Simulation summary

Task: estimate the transition-state theory on optB88-vdW//r2SCAN+rVV10 (no better than guessing on published processes) result for the initial uptake of MoCl5 after the inhibitor bis(dimethylamino)dimethylsilane (100 Pa; a layer with a one-molecule gap in each cell wherever it stays) on clean Cu(111) vs. amorphous SiO$_{2}$ with 4.1 OH/nm² (gas-phase precursor at a pressure of 10 Pa) (remark: r2SCAN+rVV10 missed its lab check on sticking probabilities; first steps on ideal surfaces, not a film's selectivity; one patch of a glass that a learned potential made; the slab has a lower form; this approach missed its lab check on selectivity).
Answer: log10 of the uptake rate on Cu(111) over that on SiO2 (250 °C) 4.1